Computed values

formula & space group & system & functional & AFM transition temperature T_N from linear-response J_ij [K] \\
\hline
YMn2B6 & Immm & transition: Néel & r²SCAN linear response, Monte Carlo & 883 \\